Simulation summary

Within B3LYP, the magnesium beryllium tungsten nitride MgBeW2N4 [#160] is found to have a calculated band gap of 0.84 eV.